{"compound": "thermal ALD of TiSi2 on Si-terminated C54-TiSi2(111) from TiCpCl3, then SiH4", "system": "doses: 10 Pa for 2 s then 100 Pa for 10 s, with 5 s purges", "method": "a mean-field microkinetic model on r2SCAN+rVV10//rev-vdW-DF2 (worse than guessing on published processes)", "remark": "this model missed its lab check; the model has no sink for the precursor's carbon, so any that stays limits growth; saturation is unsure, as dense layers rebuild the surface; no growth of TiSi2, with solid SiC favoured; that may be false, as this functional puts deposition too far uphill; not yet steady", "net number of Si atoms deposited per unit area per cycle at 400 °C [atoms/nm²]": 0.0078, "net number of Ti atoms deposited per unit area per cycle at 400 °C [atoms/nm²]": 0.00}
{"compound": "thermal ALD of TaSi2 on Si-terminated TaSi2(10-12) from TaI5, then Si2H6", "system": "doses: 10 Pa for 2 s then 100 Pa for 10 s, with 5 s purges", "method": "a mean-field microkinetic model on rev-vdW-DF2 (worse than guessing on published processes)", "remark": "this model missed its lab check; growth from the precursor alone may be false; whether it grows is reversed if a metal atom can join or leave the film with one halogen; saturation is unsure, as dense layers rebuild the surface; etching; that may be false, as this functional puts deposition too far uphill; the amount may depend on the film's assumed reach", "net number of Si atoms deposited per unit area per cycle at 300 °C [atoms/nm²]": -0.77, "net number of Ta atoms deposited per unit area per cycle at 300 °C [atoms/nm²]": -0.38, "net number of Si atoms deposited per unit area per cycle at 400 °C [atoms/nm²]": -10, "net number of Ta atoms deposited per unit area per cycle at 400 °C [atoms/nm²]": -5.0}